DFT results

Compound; System; Method; Remark; Result
methyl-functionalized amorphous SiO2 (model of SiOCH) with 2.8 Si-CH3/nm² and 1.4 OH/nm²; octylphosphonic acid adsorbed, simulation cell cross-section 2.90 nm²; transition-state theory on r2SCAN+rVV10; "not checked against measurements; one patch of a glass that a learned potential made; the slab may have a lower form"; "Arrhenius activation energy of molecular desorption (250 °C) 1.39 eV; log10 of the prefactor of molecular desorption in s⁻¹ (250 °C) 20.8; log10 of the rate constant of molecular desorption in s⁻¹ (150 °C) 4.2; log10 of the rate constant of molecular desorption in s⁻¹ (250 °C) 7.4; log10 of the rate constant of molecular desorption in s⁻¹ (350 °C) 9.6; log10 of the rate constant of molecular desorption in s⁻¹ (450 °C) 11.1"
amorphous HfO2 film surface with an areal OH density of 6.7/nm²; methoxytrimethylsilane adsorbed, simulation cell cross-section 1.19 nm²; transition-state theory on ωB97M-V//r2SCAN+rVV10; "not checked against measurements; one patch of a glass that a learned potential made"; "Arrhenius activation energy of molecular desorption (250 °C) 1.30 eV; log10 of the rate constant of molecular desorption in s⁻¹ (150 °C) 3.3; log10 of the rate constant of molecular desorption in s⁻¹ (250 °C) 6.3; log10 of the rate constant of molecular desorption in s⁻¹ (350 °C) 8.3; log10 of the rate constant of molecular desorption in s⁻¹ (450 °C) 9.7"
bare W(110); "MoCl5 adsorbed on a full inhibitor layer of C6H6 (bound by C6H6 → C6H5* + ½ H2; 2.7 per nm²), 1.48 nm² cell"; transition-state theory on r2SCAN+rVV10; "not checked against measurements; each molecule is taken to wait as the bound ion; it binds more strongly between the inhibitors; the adsorbed precursor is ionized, so this holds only at about one per cell; with estimated vibrations"; "Arrhenius activation energy of molecular desorption (400 °C) 1.69 eV; log10 of the prefactor of molecular desorption in s⁻¹ (400 °C) 16.8; log10 of the rate constant of molecular desorption in s⁻¹ (250 °C) 0.5; log10 of the rate constant of molecular desorption in s⁻¹ (400 °C) 4.2; log10 of the rate constant of molecular desorption in s⁻¹ (550 °C) 6.5"
Ru (0001), bare; "(ethylcyclopentadienyl)(pyrrolyl)ruthenium adsorbed on a full inhibitor layer of aniline (bound by aniline → C6H6N* + ½ H2; 1.9 per nm²), simulation cell cross-section 1.57 nm²"; transition-state theory on optB88-vdW//r2SCAN+rVV10; "not checked against measurements; the inhibitors move aside, over an unknown barrier; with estimated vibrations"; "Arrhenius activation energy of molecular desorption (250 °C) 1.83 eV; log10 of the rate constant of molecular desorption in s⁻¹ (150 °C) -3.5; log10 of the rate constant of molecular desorption in s⁻¹ (250 °C) 0.7; log10 of the rate constant of molecular desorption in s⁻¹ (350 °C) 3.6"
amorphous Si3N4 bearing 4.3 fluorine atoms and 4.3 NH groups per square nanometer; MoCl5 adsorbed, simulation cell cross-section 1.16 nm²; transition-state theory on rev-vdW-DF2//r2SCAN+rVV10; "not checked against measurements; one patch of a glass that a learned potential made; the slab has a lower form"; "Arrhenius activation energy of molecular desorption (250 °C) 0.71 eV; log10 of the rate constant of molecular desorption in s⁻¹ (150 °C) 9.2; log10 of the rate constant of molecular desorption in s⁻¹ (250 °C) 10.8; log10 of the rate constant of molecular desorption in s⁻¹ (350 °C) 11.9; log10 of the rate constant of molecular desorption in s⁻¹ (450 °C) 12.6"
amorphous Al2O3 film surface with an areal OH density of 7.2/nm²; RuO4 adsorbed, simulation cell cross-section 1.11 nm²; transition-state theory on HSE06-D3(BJ)//r2SCAN+rVV10; "not checked against measurements; includes a surface proton's move; one patch of a glass that a learned potential made; the slab has a lower form"; "Arrhenius activation energy of molecular desorption (250 °C) 0.79 eV; log10 of the rate constant of molecular desorption in s⁻¹ (150 °C) 6.5; log10 of the rate constant of molecular desorption in s⁻¹ (250 °C) 8.3; log10 of the rate constant of molecular desorption in s⁻¹ (350 °C) 9.5; log10 of the rate constant of molecular desorption in s⁻¹ (450 °C) 10.4"
hydroxylated monoclinic ZrO2(-111), with 4.5 bridging OH per nm²; "tricarbonyl(trimethylenemethane)ruthenium adsorbed on a full inhibitor layer of aniline (bound by aniline + OH* → C6H6N* + H2O; 2.3 per nm²), less one molecule per cell,, 1.33 nm² cell"; transition-state theory on optB88-vdW//r2SCAN+rVV10; "not checked against measurements; with estimated vibrations"; "Arrhenius activation energy of molecular desorption (250 °C) 1.07 eV; log10 of the rate constant of molecular desorption in s⁻¹ (150 °C) 4.2; log10 of the rate constant of molecular desorption in s⁻¹ (250 °C) 6.6; log10 of the rate constant of molecular desorption in s⁻¹ (350 °C) 8.3"
clean (100) surface of TiN; "tetrakis(dimethylamido)hafnium adsorbed on a full inhibitor layer of 3-hexyne (bound by hexyne → C6H9* + ½ H2; 2.8 per nm²), less one molecule per cell,, simulation cell cross-section 1.78 nm²"; transition-state theory on rev-vdW-DF2//r2SCAN+rVV10; "not checked against measurements; its electronic state is in doubt; with estimated vibrations"; "Arrhenius activation energy of molecular desorption (250 °C) 0.76 eV; log10 of the rate constant of molecular desorption in s⁻¹ (150 °C) 10.0; log10 of the rate constant of molecular desorption in s⁻¹ (250 °C) 11.8; log10 of the rate constant of molecular desorption in s⁻¹ (350 °C) 12.9"
Pt (111), bare; pyridine adsorbed, simulation cell cross-section 1.07 nm²; transition-state theory on r2SCAN+rVV10; its electronic state is in doubt; "Arrhenius activation energy of molecular desorption (250 °C) 2.05 eV; log10 of the prefactor of molecular desorption in s⁻¹ (250 °C) 19.1; log10 of the rate constant of molecular desorption in s⁻¹ (150 °C) -5.3; log10 of the rate constant of molecular desorption in s⁻¹ (250 °C) -0.6; log10 of the rate constant of molecular desorption in s⁻¹ (350 °C) 2.6; log10 of the rate constant of molecular desorption in s⁻¹ (450 °C) 4.8"
Cu (111), bare; "HfCl4 adsorbed on a full inhibitor layer of pyrrole (bound by pyrrole → C4H4N* + ½ H2; 4.0 per nm²), less one molecule per cell,, simulation cell cross-section 1.48 nm²"; transition-state theory on rev-vdW-DF2//r2SCAN+rVV10; "not checked against measurements; the inhibitors move aside, over an unknown barrier; with estimated vibrations"; "Arrhenius activation energy of molecular desorption (250 °C) 1.61 eV; log10 of the rate constant of molecular desorption in s⁻¹ (150 °C) -2.4; log10 of the rate constant of molecular desorption in s⁻¹ (250 °C) 1.3; log10 of the rate constant of molecular desorption in s⁻¹ (350 °C) 3.8"
Mo (110), bare; "bis(ethylbenzene)molybdenum adsorbed on a full inhibitor layer of (dimethylamino)trimethylsilane (bound by SiMe3(NMe2) → SiC5H14N* + ½ H2; 2.0 per nm²), less one molecule per cell,, simulation cell cross-section 1.54 nm²"; transition-state theory on optB88-vdW//r2SCAN+rVV10; "not checked against measurements; a structure isn't fully relaxed; with estimated vibrations"; "Arrhenius activation energy of molecular desorption (250 °C) 3.10 eV; log10 of the rate constant of molecular desorption in s⁻¹ (150 °C) -17.9; log10 of the rate constant of molecular desorption in s⁻¹ (250 °C) -10.8; log10 of the rate constant of molecular desorption in s⁻¹ (350 °C) -6.1"
amorphous MoO3 with 4.1 × 10¹⁴ OH/cm² (model of Mo native oxide); "MoCl5 adsorbed on a full inhibitor layer of aniline (bound by aniline + OH* → C6H6N* + H2O; 2.7 per nm²), less one molecule per cell,, simulation cell cross-section 1.46 nm²"; transition-state theory on rev-vdW-DF2//r2SCAN+rVV10; "not checked against measurements; one patch of a glass that a learned potential made; with estimated vibrations"; "Arrhenius activation energy of molecular desorption (400 °C) 1.51 eV; log10 of the rate constant of molecular desorption in s⁻¹ (250 °C) 2.7; log10 of the rate constant of molecular desorption in s⁻¹ (400 °C) 6.0; log10 of the rate constant of molecular desorption in s⁻¹ (550 °C) 8.1"